cubic Laves phase HfZn2
functional: r2SCAN meta-GGA
R(450 nm): 43 %
R(550 nm): 55 %
R(633 nm): 59 %
R(650 nm): 59 %

ScZr2Ru4Ga (R-3m, rhombohedral)
functional: r2SCAN meta-GGA
R(450 nm): 49 %
R(550 nm): 48 %
R(633 nm): 42 %
R(650 nm): 42 %

Pd2AgAu3In3 (P-62m)
functional: r2SCAN meta-GGA
R(450 nm): 53 %
R(550 nm): 56 %
R(633 nm): 74 %
R(650 nm): 76 %

GeP2 (Pa-3, cubic)
functional: r2SCAN meta-GGA
R(450 nm): 50 %
R(550 nm): 48 %
R(633 nm): 51 %
R(650 nm): 51 %

YbPdTl (P-62m, hexagonal)
functional: r2SCAN meta-GGA
R(450 nm): 51 %
R(550 nm): 57 %
R(633 nm): 67 %
R(650 nm): 67 %

Hf2TiZn (P4/mmm)
functional: r2SCAN meta-GGA
R(450 nm): 50 %
R(550 nm): 48 %
R(633 nm): 48 %
R(650 nm): 48 %

Y2ScPtGa3Ge2 (Amm2, orthorhombic)
functional: r2SCAN meta-GGA
R(450 nm): 55 %
R(550 nm): 51 %
R(633 nm): 52 %
R(650 nm): 52 %

ScMg2Ir (Cmcm, orthorhombic)
functional: r2SCAN meta-GGA
R(450 nm): 47 %
R(550 nm): 43 %
R(633 nm): 51 %
R(650 nm): 51 %

HfTiNb (C2/m)
functional: r2SCAN meta-GGA
R(450 nm): 53 %
R(550 nm): 53 %
R(633 nm): 54 %
R(650 nm): 54 %

Mg3In3Ga2 (C2/m, monoclinic)
functional: r2SCAN meta-GGA
R(450 nm): 86 %
R(550 nm): 86 %
R(633 nm): 88 %
R(650 nm): 88 %

ErPt (Pnma, orthorhombic)
functional: r2SCAN meta-GGA
R(450 nm): 47 %
R(550 nm): 43 %
R(633 nm): 46 %
R(650 nm): 47 %

Nb2VRh (P42/mmc)
functional: r2SCAN meta-GGA
R(450 nm): 64 %
R(550 nm): 65 %
R(633 nm): 66 %
R(650 nm): 66 %